Calculated properties

gas-phase silylation reaction MoBr4 + SiH2Cl2 → Mo(SiHCl2)Br3 + HBr by PW6B95-D3(BJ)//ωB97X-D3(BJ) (remark: not checked against measurements) → enthalpy of reaction at 298 K 84.5 kJ/mol
SiH2C(CH3)(NCH3)2 adsorbed on Ni/Si-terminated NiSi(010) (axes b < a < c) by r²SCAN+rVV10//rev-vdW-DF2 (remark: the same calculation in rev-vdW-DF2 missed its lab check) → formation energy relative to CH4(g), NH3(g), SiH4(g) and H2(g) 2.12 eV
excess Na atom in non-crystalline Ru46W28N26, relaxed from the largest voids, mean over sites by RPBE on r²SCAN geometries (remark: not checked against measurements; a learned potential made the glass; the glass settled further at some sites) → dissolution energy relative to bulk Na 0.82 eV
reaction Ru(cyclo[CCHCHCHCH])* → Ru* + cyclo[CCHCHCHCH]* on Ru/Si-terminated CsCl-type RuSi(110) precovered with 14.4 Si per nm², 0.97 nm² cell by harmonic transition-state theory on RPBE//rev-vdW-DF2 (remark: the surface itself rearranges; the layer rearranges into a higher form than its reference, and a lower one may exist; an adsorbed state may be short-lived; only an estimate, as no saddle converged) → log10(kf/s⁻¹) at 200 °C -6.9, log10(kf/s⁻¹) at 300 °C -3.3, log10(kf/s⁻¹) at 400 °C -0.8
the reaction MoO(OH)Br2* + H* → MoOBr2* + H2O* on Si-terminated Mo5Si3(110) by harmonic transition-state theory on RPBE//rev-vdW-DF2 (remark: only an estimate, as no saddle converged) → log10 of the forward rate coefficient in s⁻¹ per surface site at 200 °C, for unit coverages of the reactants -4.2, log10 of the forward rate coefficient in s⁻¹ per surface site at 300 °C, for unit coverages of the reactants -1.0, log10 of the forward rate coefficient in s⁻¹ per surface site at 400 °C, for unit coverages of the reactants 1.3, base-10 logarithm of the per-site reverse rate constant in s⁻¹ at 300 °C and unit coverages 6.8
the reactant complex of the gas-phase ligand exchange Hf(N(CH3)2)4 + Al(CH3)3 → Hf(N(CH3)2)3(CH3) + Al(N(CH3)2)(CH3)2, singlet by PBE0-D3(BJ)//ωB97X-D3(BJ) (remark: not checked against measurements) → ΔH_298 with respect to the isolated reactants -114.5 kJ/mol
bare AlN(10-10), surface N atom (bonded to 3 Al, and to B of the adsorbate; level with the adsorbate-free surface's top heavy atom) beside reacted B2H6 (rearranged), coverage 1.08 per nm² by r²SCAN ΔSCF on r²SCAN+rVV10 geometries (remark: its lab check passed, but had no case like this; other products may be lower) → BE(N 1s) relative to E_vac of the surface prior to adsorption (single-line experimental calibration) 401.66 eV, N 1s core-level shift with respect to the substrate line 0.55 eV, initial-state contribution to the N 1s core-level shift relative to the substrate peak 0.11 eV, N 1s final-state shift vs. the substrate line 0.44 eV
hydroxylated monoclinic HfO2(-111), with 2.3 terminal OH and 2.3 bridging OH per nm², reaction O-Ta(NtBu)(NEt2)2* + H2O → O-Ta(NtBu)(NEt2)(OH)* + HNEt2 (co-reactant's ligand exchange; following O-H* + Ta(NtBu)(NEt2)3 → O-Ta(NtBu)(NEt2)2* + HNEt2; the grafted Ta is bonded to two O of the surface), 1.31 nm² cell by transition-state theory on HSE06-D3(BJ)//r²SCAN+rVV10 (remark: r2SCAN+rVV10 missed its lab check on barriers; a higher saddle may lie on the way; the barrier may be largely the molecule's release from another site) → log rate (base 10, s⁻¹ per free site) with the gas at 1 Torr as the initial state, at 300 °C 1.9, log rate (base 10, s⁻¹ per free site) with the gas at 1 Torr as the initial state, at 400 °C 1.9, log10 k (s⁻¹) for barrier crossing from the adsorbed state, 100 °C -1.4, log10 k (s⁻¹) for barrier crossing from the adsorbed state, 200 °C 1.6, log10 k (s⁻¹) for barrier crossing from the adsorbed state, 300 °C 3.5, log10 k (s⁻¹) for barrier crossing from the adsorbed state, 400 °C 4.9
hexagonal La2O3 (space group P-3m1), F on O's site next to Si on La's site, charge +1, spin 1/2, on the O site with 6 La at a mean 2.73 Å, about C1 symmetry, nucleus: La with 6 O at 2.33 to 2.83 Å and 1 F at 2.73 Å, with the most spin by HSE06 hybrid DFT (remark: hardly checked against measurements for such a metal; this charge is never the stable one; the cell is far too small for this state; the orbital term is left out, and may be large; the isotropic part lacks core polarization) → lanthanum-139 principal hyperfine constant closest to zero 53.3 MHz, lanthanum-139 principal hyperfine constant A2 (second largest in magnitude) 54.9 MHz, largest-magnitude principal value of the HFC tensor A(¹³⁹La) 89.6 MHz
β-Si3N4(0001) termination carrying 6.0 OH + 6.0 NH per nm², surface O atom (bonded to Si, and to W of the adsorbate; accepting 2 H bonds from N; 0.1 Å below the adsorbate-free surface's top heavy atom) beside intact adsorbed WF6, coverage 0.67 per nm² by r²SCAN on r²SCAN+rVV10 geometries (remark: the surface is metastable, as it has a lower form; a bond of the surface opens) → Bader atomic charge q(O) in the electronic ground state -1.40 e, atoms-in-molecules (AIM) charge on O with the core vacancy present and its charge counted -0.84 e
SiO2-capped Si0.5Ge0.5(001) pseudomorphically strained to silicon, O vacancy (charge 0; 5.6 Å into the amorphous SiO2 from the interface; nearest its centre are Si at 1.3 Å, Si at 1.4 Å and O at 2.3 Å) in a stack by PBEsol on HSE06 geometries (remark: atoms' shifts narrowly missed their lab check; one small model of the interface; the alloy is an ordered stand-in) → defect-induced initial-state O 1s CLS of a single atom at 2.6 Å from the centre of the defect 0.05 eV, defect-induced initial-state Si 2p CLS of a single atom at 3.6 Å from the centre of the defect 0.14 eV, defect-induced initial-state O 1s CLS of a single atom at 3.6 Å from the centre of the defect -0.03 eV, defect-induced initial-state Si 2p CLS of a single atom at 3.9 Å from the centre of the defect 0.00 eV, mean initial-state O 1s core-level shift (CLS) in binding energy due to the defect for 2 atoms at 3.9 Å from its centre 0.04 eV, defect-induced initial-state O 1s CLS of a single atom at 4.0 Å from the centre of the defect 0.08 eV
near-interfacial V_O defect with one H atom added, a-ZrO2 on a-Al2O3, 1.8 Å into the amorphous ZrO2 from interface 1 by HSE06 hybrid DFT (remark: one site in one model; a lower structure may be missing; the passivant doesn't stay bonded at the defect; its depth differs with its charge; not checked against measurements) → energy change on passivation, atoms exchanged with H2 molecules, Fermi level at midgap of amorphous ZrO2 (negative if exothermic) 0.09 eV
Al2AsSb (space group P-4m2), Sr substitutional on Al, an ordered alloy by r²SCAN+rVV10 with HSE06 band edges (remark: unreliable, as a larger cell changes the relaxation energy greatly; this method missed its lab check on levels) → relaxation energy E_rel (electron capture, initial charge 0) 0.30 eV, mean phonon energy of the q → q − 1 electron-capture transition with q = 0 26 meV
amorphous Ga-Zn oxide (Ga:Zn = 1:2), O atom (bonded to 1 Ga and 2 Zn; 2.60 Å from the defect) at an O vacancy holding one H (charge -1; as H on metal; the missing O was bonded to 1 Ga and 3 Zn; nearest metals Zn at 1.8 Å, Zn at 1.9 Å, Ga at 2.3 Å, Zn at 2.4 Å and Zn at 3.3 Å) by r2SCAN meta-GGA (remark: such values missed their lab check; a learned potential made the glass; metals trap two of the electrons, and in HSE06 such forms are almost never as stable as charge +1; includes a lasting rearrangement of the glass) → ¹⁷O QCC (C_Q) 4.99 MHz, ηQ 0.28
amorphous indium gallium zinc oxide with an atomic ratio of In:Ga:Zn = 4:1:1, O atom (bonded to 3 In and 1 Zn; 3.71 Å from the defect) at an O vacancy holding two H (charge +2; as one H on metal and a hydroxyl; the missing O was bonded to 3 In and 1 Zn; nearest metals In at 2.1 Å, In at 2.3 Å, Zn at 2.3 Å, In at 2.6 Å and Ga at 3.3 Å) by r2SCAN meta-GGA (remark: not checked against measurements; a learned potential made the glass; without the cell's charged background, about 0.2 eV higher per unit of positive charge; with the core hole its sign may differ) → initial-state O 1s binding energy relative to the average for oxygen in the defect-free film 0.55 eV, O 1s binding energy shift in the initial-state approximation, relative to the same atom without the defect 0.02 eV
amorphous InGaO_x (In/Ga = 1/1), O atom (of a hydroxyl; neighbours In at 2.11 Å (which has 5 O), In at 2.18 Å (5 O), In at 2.27 Å (6 O); H at 0.995 Å; 0.99 Å from the defect) at interstitial H (charge -1; as a hydroxyl; nearest metals Ga at 2.3 Å, Ga at 2.6 Å, In at 2.6 Å, Ga at 2.7 Å and In at 2.7 Å) by r2SCAN meta-GGA (remark: not checked against measurements; a learned potential made the glass; metals trap two of the electrons, and in HSE06 such forms are almost never as stable as charge +1; includes a lasting rearrangement of the glass; without the cell's charged background, about 0.2 eV higher per unit of positive charge; with the core hole its sign may differ) → initial-state O 1s binding energy relative to the average for oxygen in the defect-free film 0.20 eV, O 1s binding energy shift in the initial-state approximation, relative to the same atom without the defect 0.52 eV
MoCl5 adsorption on fluorinated bixbyite Y2O3(111), bridging F coverage 3.1 nm⁻², coverage 0.52 per nm², intact by r²SCAN+rVV10 (remark: not checked against measurements) → E_ads (negative for stable adsorption) -3.33 eV
amorphous In-Zn oxide (In:Zn = 5:1), O atom (bonded to 4 In; 2.69 Å from the defect) at an O vacancy holding one H (charge +1; as H on metal; the missing O was bonded to 4 In; nearest metals In at 2.1 Å, In at 2.2 Å, In at 2.2 Å, In at 2.4 Å and In at 3.8 Å) by HSE06 on r²SCAN geometries (remark: such values missed their lab check; a learned potential made the glass; includes a lasting rearrangement of the glass) → ¹⁷O QCC (C_Q) -2.56 MHz
H:Si0.5Ge0.5(100)-(2×1) with both atoms of every dimer singly H-terminated, F atom (bonded to Si of the surface; F-surface Si 1.65 Å) of reacted ClF3 (split into Cl (on Si) and 3 × F (on Si)), coverage 0.82 per nm² by HSE06 ΔSCF on r²SCAN+rVV10 geometries (remark: not checked against measurements; one random arrangement of the alloy; other products may be lower) → core-level F 1s binding-energy shift relative to F bonded to Cl in gaseous ClF3, a mean over 3 such atoms -2.93 eV
gaseous GaCl3(PMe3), name: trichloro(trimethylphosphine)gallium by binary-encounter-Bethe (BEB) theory on G0W0 levels//ωB97X-D3(BJ) (remark: not checked against measurements) → energy of the electron-impact ionisation cross-section maximum 70 eV
single TaOI2 sheet adopting the NbOI2 crystal structure, relaxed from a polar start by r²SCAN+rVV10 (remark: not checked against measurements; it has no polar well) → Ta–O bond length for Ta in 6-fold coordination 1.93 Å, shortest Ta–I bond length for 6-coordinate Ta 2.77 Å, largest Ta–I interatomic distance for Ta with 6 neighbours 2.89 Å
amorphous SiO2 with an orthorhombic Hf0.5Zr0.5O2(100) overlayer, Zr atom (bonded to 7 O at 1.99 to 2.70 Å; 6.2 Å from the defect's centre; 1.3 Å into the orthorhombic Hf0.5Zr0.5O2 from the interface) at interstitial H (charge +1; 2.1 Å into the amorphous SiO2 from the interface) in a stack by HSE06 ΔSCF (remark: atoms' shifts narrowly missed their lab check; one small model of the interface; the alloy is an ordered stand-in) → ΔBE (Zr 3d, same atom, with defect minus without) 0.27 eV
SiH3SiH2 adsorbed on the (110) face of molybdenum with an existing adlayer of 2.3 acac/nm², 1.75 nm² cell, acac: acetylacetonate by optB88-vdW//rev-vdW-DF2 (remark: the same calculation in rev-vdW-DF2 missed its lab check on clean surfaces; an adsorbed state may be short-lived; the layer has a lower arrangement that the search missed) → formation energy (reference species: SiH4(g), H2(g)) -1.73 eV
wet-etch step in which aqueous HF2⁻ breaks the In-N bond of the InN cluster model InCl2(H2O)-NHIn(OH)2(H2O), 3 further explicit waters, etchant at 1 mol/L, an alternative to the lowest path found, a path on which the metal first binds the new group by ωB97M-V/C-PCM//B3LYP-D4 (remark: this method missed its lab check; the metal has fewer neighbors than in many solids, so may react far more easily than its film; the metal may hold too few waters; ωB97M-V's barriers on metals are below measured ones; forms with a further bridge, which can be much lower, were left out) → Gibbs free energy of activation ΔG‡ at 25 °C for the greatest climb from the reactants or any previously reached minimum 78.8 kJ/mol